Computed values

CsCl-type IrY(110) surface, film thickness 4.8 Å by LDA (remark: doubtful: it includes the strain energy of another functional's geometry) -> surface energy 1.8 J/m2
Ni9Al2Ge in P-3m1, (0001) surface, 18.3 Å film by SevenNet-l3i5 (machine-learned potential) -> surface energy 1.9 J/m2
CuPtO2(110) surface in Pmna, film thickness 9.9 Å by PBE (remark: doubtful: it includes the strain energy of another functional's geometry) -> surface energy 1.2 J/m2
Ni2Pt(10-11) surface in P-3m1, film thickness 4.3 Å by PBE (remark: doubtful: it includes the strain energy of another functional's geometry) -> surface energy 2.4 J/m2
zinc tin nitride(11-20) surface in P3m1, film thickness 5.1 Å by PET-OMat-S (machine-learned potential) -> surface energy 1.2 J/m2
nickel monoaluminide(10-10) surface in R-3m, film thickness 4.7 Å by EAM (force field) -> surface energy 1.8 J/m2
zinc-blende scandium(III) nitride(110) surface, film thickness 5.1 Å by r2SCAN+rVV10 -> surface energy 1.9 J/m2
Fe6LiGe4(0001) surface in R-3m, film thickness 6.4 Å by PBEsol -> surface energy 1.8 J/m2
ZrTiO4 in I-4m2, (100) surface, 9.7 Å film by PBEsol -> surface energy 0.8 J/m2
alpha-caesium chloride(110) surface in Pm-3m, film thickness 14.4 Å by revPBE (remark: doubtful: it includes the strain energy of another functional's geometry) -> surface energy 0.1 J/m2
GaInN2 in R-3m, (11-20) surface, 9.5 Å film by PBE+D3(BJ) (remark: doubtful: it includes the strain energy of another functional's geometry) -> surface energy 1.8 J/m2
hcp strontium(10-10) surface, film thickness 7.2 Å by optB86b-vdW (remark: doubtful: it includes the strain energy of another functional's geometry) -> surface energy 0.4 J/m2
Zn2CdSSe2(11-20) surface in P3m1, film thickness 10.1 Å by PBE+D3(BJ) (remark: doubtful: it includes the strain energy of another functional's geometry) -> surface energy 0.6 J/m2
C54 TiGe2 in Fddd, (100) surface, 3.8 Å film by PBE -> surface energy 1.4 J/m2
elemental ruthenium(0001) surface, film thickness 17.0 Å by PET-MAD-S 1.6 (machine-learned potential) -> surface energy 2.7 J/m2
tantalum(IV) carbide(11-20) surface in P63mc, film thickness 5.1 Å by PBE -> surface energy 2.0 J/m2 [expt.: TaC (phase not stated): mean surface energy = 1.29 J/m² (1373 K)]